First-principles data

SrCd2 (space group Imma)
functional: r²SCAN
mean density of states in a window of roughly ±0.2 eV centred on E_F: 0.635 states/eV per atom

Sc5GaTe4 (space group I4/m), (110) surface, 12.9 Å film
functional: r²SCAN
mean density of states in a window of roughly ±0.2 eV centred on E_F: 0.528 states/eV per atom

PdCo3SiGe3 (space group Cm), (010) surface, 8.9 Å film
functional: r²SCAN
mean density of states in a window of roughly ±0.2 eV centred on E_F: 0.577 states/eV per atom

(100) orthorhombic ordered Ta0.5Nb0.5Mo surface (space group Cmm2), 9.5 Å thick film
functional: r2SCAN+SOC
mean density of states in a window of roughly ±0.2 eV centred on E_F: 0.994 states/eV per atom

(100) monoclinic ordered Hf0.5Ti0.5Ni surface (space group P2_1/m), 14.2 Å thick film
functional: r2SCAN+rVV10
mean density of states in a window of roughly ±0.2 eV centred on E_F: 0.656 states/eV per atom

(10-11) rhombohedral Pd2Te3 surface (space group R-3c), 11.5 Å thick film
functional: HISS
mean density of states in a window of roughly ±0.2 eV centred on E_F: 0.382 states/eV per atom

Hf2CrIn (space group P4/mmm), (110) surface, 6.9 Å film
functional: GGA-PBEsol
mean density of states in a window of roughly ±0.2 eV centred on E_F: 1.157 states/eV per atom
spin polarization near E_F: -21.12 %
maximum local spin moment: 1.543 μB

(10-11) rhombohedral Mn7Zr6 surface (space group R-3m), 12.5 Å thick film
functional: r²SCAN
mean density of states in a window of roughly ±0.2 eV centred on E_F: 1.122 states/eV per atom

Nb2Mo2CN3 (space group P2/m), (110) surface, 7.6 Å film
functional: GGA-PBEsol
mean density of states in a window of roughly ±0.2 eV centred on E_F: 0.587 states/eV per atom

orthorhombic Ni2Mo (space group Cmcm)
functional: r²SCAN
mean density of states in a window of roughly ±0.2 eV centred on E_F: 0.533 states/eV per atom

AlGaAu2Ca, (100) thin film, ca. 8 Å thick, outermost aluminum exchanged for magnesium
functional: MS-B86bl
mean density of states in a window of roughly ±0.2 eV centred on E_F: 0.555 states/eV per atom

(100) tetragonal TaSr2O4 surface (space group I4/mmm), 6.0 Å thick film
functional: r2SCAN+D3(BJ)-ATM
mean density of states in a window of roughly ±0.2 eV centred on E_F: 0.362 states/eV per atom